cubic Au (gold) (Fm-3m, cubic), vacancy-mediated Os diffusion, on the Au sublattice, in a pair with one Au vacancy
functional: PBEsol on r2SCAN geometries
remark: not checked against measurements
highest saddle-point energy for solute jumps, relative to the most stable solute–vacancy pair: 1.82 eV